DFT results

## ZrTi₂VN₄ in R3m
PET-OMAD-S (machine-learned potential) results
GH: 144.2 GPa
E_VRH: 366.9 GPa
C11: 446.7 GPa
C12: 154.0 GPa
C13: 203.1 GPa
C33: 406.2 GPa

## PtSi2 in Fm-3m
PET-OMAD-S (machine-learned potential) results
GH: 23.60 GPa
E_VRH: 67.28 GPa
C11: 175.5 GPa
C12: 137.3 GPa
C44: 27.17 GPa
highest zone-center phonon frequency of the computed cell: 379.3 cm^-1

## TaPdSi in Pnma
PET-OMAD-S (machine-learned potential) results
GH: 77.07 GPa
E_VRH: 205.3 GPa
Poisson's ratio (Hill): 0.332
longitudinal wave speed cL in a polycrystal: 5.075 km s⁻¹
vt (polycrystal): 2.547 km s⁻¹
elastic-constant Debye temperature TD: 347.2 K

## FrAsN₂ in Fd-3m
DFT (PBEsol) results
GH: 71.53 GPa
E_VRH: 175.1 GPa
C11: 158.8 GPa
C12: 79.00 GPa
C44: 105.7 GPa
Poisson's ratio (Hill): 0.224

## RbNaPtF₆ in P312
DFT (PBEsol) results
GH: 8.91 GPa
E_VRH: 23.56 GPa
C11: 36.28 GPa
C12: 19.56 GPa
C13: 16.14 GPa

## AlAsO₄ (aluminum orthoarsenate) in F-43m
PET-MAD-S 1.6 (machine-learned potential) results
GH: 34.15 GPa
E_VRH: 93.20 GPa
C11: 138.2 GPa
C12: 102.9 GPa
C44: 53.02 GPa
Poisson's ratio (Hill): 0.364

## Cs₂SeSO₅ in P1
SevenNet-l3i5 (machine-learned potential) results
GH: 4.62 GPa
E_VRH: 12.47 GPa
highest zone-center phonon frequency of the computed cell: 1035 cm^-1
Poisson's ratio (Hill): 0.351
longitudinal wave speed cL in a polycrystal: 2.450 km s⁻¹
vt (polycrystal): 1.174 km s⁻¹

## CaMg₆In₂ in P4/mmm
PET-OMat-S (machine-learned potential) results
GH: 13.71 GPa
E_VRH: 36.32 GPa
C11: 40.97 GPa
C12: 31.03 GPa
C13: 27.55 GPa
C33: 58.82 GPa

## Ru₂AlP in P4/mmm
PET-MAD-S 1.6 (machine-learned potential) results
GH: 110.1 GPa
E_VRH: 282.4 GPa
C11: 431.4 GPa
C12: 117.1 GPa
C13: 127.7 GPa
C33: 347.6 GPa

## YCuSnSe₂S in Cc
SevenNet-l3i5 (machine-learned potential) results
GH: 15.49 GPa
E_VRH: 40.12 GPa
highest zone-center phonon frequency of the computed cell: 259.1 cm^-1
mixing enthalpy with respect to Ama2 YCuSnS₃ and Ama2 YCuSnSe₃: -2.518 meV/atom
Poisson's ratio (Hill): 0.295
longitudinal wave speed cL in a polycrystal: 3.168 km s⁻¹

## In₂GaAlSb₃As in P1
PET-OMat-S+D3(BJ) (machine-learned potential) results
GH: 24.61 GPa
E_VRH: 63.39 GPa
highest zone-center phonon frequency of the computed cell: 330.1 cm^-1
mixing enthalpy with respect to I-4 In₂GaAlAs₄ and I-4 In₂GaAlSb₄: 7.554 meV/atom
Poisson's ratio (Hill): 0.288
empirical-model Hv: 3.716 GPa

## BeCu₂GeTe₄ in I-4
PET-OMat-S (machine-learned potential) results
GH: 25.27 GPa
E_VRH: 65.09 GPa
C11: 73.36 GPa
C12: 40.05 GPa
C13: 40.43 GPa
C33: 72.05 GPa

## In₅GaAs₃Sb₃ in P3m1
PET-MAD-S 1.6 (machine-learned potential) results
GH: 23.21 GPa
E_VRH: 60.08 GPa
C11: 81.50 GPa
C12: 32.38 GPa
C13: 28.97 GPa
C33: 95.61 GPa

## InAl₂As₃ in I-4m2
DFT (PBEsol) results
GH: 34.34 GPa
E_VRH: 87.88 GPa
C11: 120.2 GPa
C12: 29.16 GPa
C13: 51.09 GPa

## NbCo₂Cu in P4/mmm
SevenNet-0 (machine-learned potential) results
remark: doubtful: it relaxed to a cell whose proportions differ from the given one's by over 8%
GH: 41.28 GPa
E_VRH: 115.5 GPa
C11: 214.4 GPa
C12: 177.6 GPa
C13: 161.3 GPa
C33: 293.4 GPa

## Zn₂Cd₂SSe₂Te in Amm2
PET-OMat-S+D3(BJ) (machine-learned potential) results
GH: 18.99 GPa
E_VRH: 50.91 GPa
highest zone-center phonon frequency of the computed cell: 252.8 cm^-1
mixing enthalpy with respect to Amm2 Cd₄SSe₂Te and Amm2 Zn₄SSe₂Te: 13.50 meV/atom
Poisson's ratio (Hill): 0.340
longitudinal wave speed cL in a polycrystal: 3.827 km s⁻¹

## half-Heusler LiMgSb
DFT (PBEsol) results
GH: 26.67 GPa
E_VRH: 65.15 GPa
C11: 68.66 GPa
C12: 24.20 GPa
C44: 30.11 GPa

## Ag₃AlGa₂O₆ in C2/m
DFT (PBEsol) results
GH: 54.14 GPa
E_VRH: 146.0 GPa
highest zone-center phonon frequency of the computed cell: 665.8 cm^-1
mixing enthalpy with respect to R-3m AgAlO₂ and R-3m AgGaO₂: 3.984 meV/atom
Poisson's ratio (Hill): 0.349
longitudinal wave speed cL in a polycrystal: 5.770 km s⁻¹

## La₂Rh₄NiPdB₂ in I4/mmm
MACE-MPA-0 (machine-learned potential) results
GH: 43.28 GPa
E_VRH: 118.1 GPa
highest zone-center phonon frequency of the computed cell: 501.9 cm^-1
mixing enthalpy with respect to P4/mmm LaRh₂NiB and P4/mmm LaRh₂PdB: 2.351 meV/atom
Poisson's ratio (Hill): 0.364
longitudinal wave speed cL in a polycrystal: 4.658 km s⁻¹

## Sc₃HF₂Br₃I₃ in Cm
SevenNet-l3i5+D3(BJ) (machine-learned potential) results
GH: 9.47 GPa
E_VRH: 25.39 GPa
highest zone-center phonon frequency of the computed cell: 864.0 cm^-1
mixing enthalpy with respect to R3m ScHBrI and R3m ScFBrI: -16.84 meV/atom
Poisson's ratio (Hill): 0.341

## IrWO₄ in I4₁md
MACE-MPA-0 (machine-learned potential) results
GH: 74.14 GPa
E_VRH: 201.1 GPa
C11: 395.1 GPa
C12: 86.84 GPa
C13: 190.8 GPa
C33: 391.4 GPa

## Mg3Zn3S2Te4 in Cm
DFT (PBEsol) results
GH: 17.49 GPa
E_VRH: 46.77 GPa
Poisson's ratio (Hill): 0.337
longitudinal wave speed cL in a polycrystal: 4.055 km s⁻¹
vt (polycrystal): 2.010 km s⁻¹
elastic-constant Debye temperature TD: 224.0 K

## Sc₄BiSb₃Se₄ in I4mm
PET-OMat-S (machine-learned potential) results
GH: 33.29 GPa
E_VRH: 82.59 GPa
highest zone-center phonon frequency of the computed cell: 230.0 cm^-1
mixing enthalpy with respect to P4/nmm ScSbSe and P4/nmm ScBiSe: 1.352 meV/atom
Poisson's ratio (Hill): 0.240
longitudinal wave speed cL in a polycrystal: 4.034 km s⁻¹

## SnGeSi8 in Cm
PET-OMat-S (machine-learned potential) results
GH: 51.15 GPa
E_VRH: 125.4 GPa
highest zone-center phonon frequency of the computed cell: 485.7 cm^-1
mixing enthalpy with respect to C2/m GeSi₄ and C2/m SnSi₄: 5.221 meV/atom
Poisson's ratio (Hill): 0.226
empirical-model Hv: 7.723 GPa